| Crystal | System | Functional | Remark | Result |
|---|---|---|---|---|
| interstitial F at the (211) TB in C11b-type MoSi2 | area per solute atom of 0.85 nm² | r²SCAN | not checked against measurements | Rice-Wang change in the work of separation per solute atom (negative if embrittling) (solute at its most stable site on either fracture surface) -3.64 eV; change in the work of separation per area (solute at its most stable site on either fracture surface) -0.68 J/m²; free-surface segregation energy from an interstitial site in bulk MoSi2 (negative if bound) (solute at its most stable site on either fracture surface) -6.71 eV |
| interfacial O in a coherent heterostructure of Cu(111) and two h-BN layers | Γ = 1/0.66 atoms/nm², 1:1 interface supercell, twisted by 0°, BN lattice strained 0.7% and 0.7% | r2SCAN+rVV10 | the same calculation in r2SCAN missed its lab check; an idealized interface, with no sites tried inside the BN; includes a transfer of charge that parted faces wouldn't have | Rice-Wang change in the work of separation per solute atom (negative if embrittling) (solute on the BN fracture surface) 3.17 eV; change in the work of separation per area (solute on the BN fracture surface) 0.77 J/m² |
| P at the Σ7 (321)[-111] symmetric tilt grain boundary in bcc W | area per solute atom of 0.94 nm² | r²SCAN | only its sign was checked against measurements | Rice-Wang change in the work of separation per solute atom (negative if embrittling) (solute at its most stable site on either fracture surface) -1.40 eV; change in the work of separation per area (solute at its most stable site on either fracture surface) -0.24 J/m² |
| manganese at the coincidence-lattice interface of molybdenum (110) with the titanium-terminated (111) face of TiN | Γ = 1/0.98 atoms/nm², 14:13 interface supercell, twisted by 0.8°, TiN lattice strained 0.2% and -2.7% | RPBE | the same calculation in r2SCAN missed its lab check; an idealized interface, with no sites tried inside the TiN | Rice-Wang change in the work of separation per solute atom (negative if embrittling) (solute on the Mo fracture surface) -0.37 eV |
| F at the Cu(111)/TaN(0001) coincidence interface with Ta-terminated WC-type TaN | Γ = 1/0.66 atoms/nm², 4:3 interface supercell, twisted by 30°, TaN lattice strained -0.6% and -0.6% | RPBE | the same calculation in r2SCAN missed its lab check; an idealized interface, with no sites tried inside the TaN; the two sides sheared, so it depends on the coverage; the conductor would break within itself first | Rice-Wang change in the work of separation per solute atom (negative if embrittling) (solute on the Cu fracture surface) -1.44 eV |
| Mn at the (10-13)[1-210] symmetric tilt grain boundary in hcp Ru | one solute atom per 0.67 nm² | PBEsol | only its sign in r2SCAN was checked against measurements | Rice-Wang change in the work of separation per solute atom (negative if embrittling) (solute at its most stable site on either fracture surface) -0.24 eV |
| antimony substituting for silicon at the Σ5 (310)[001] symmetric tilt grain boundary in fluorite CoSi2 | area per solute atom of 0.89 nm² | r²SCAN | not checked against measurements; the host has moments that may be an artifact; the fracture surfaces are metastable | Rice-Wang change in the work of separation per solute atom (negative if embrittling) (solute at its most stable site on either fracture surface) -2.03 eV; change in the work of separation per area (solute at its most stable site on either fracture surface) -0.36 J/m²; free-surface segregation energy from a substitutional site in bulk CoSi2 (negative if bound) (solute at its most stable site on either fracture surface) -2.78 eV |
| Co at the Σ11 (332)[1-10] symmetric tilt grain boundary in fcc Cu | one solute atom per 1.20 nm² | RPBE | only its sign in r2SCAN was checked against measurements | Rice-Wang change in the work of separation per solute atom (negative if embrittling) (solute at its most stable site on either fracture surface) 0.02 eV |